B2 NiGa (Pm-3m), compare: structure / RPBE against the same structure relaxed again / RPBE energy above the lower-energy polymorph in the attempt's report 54 meV per atom
NiAs-type BaO (P63/mmc), compare: structure / RPBE against the same structure relaxed again / RPBE energy above the lower-energy polymorph in the attempt's report 34 meV per atom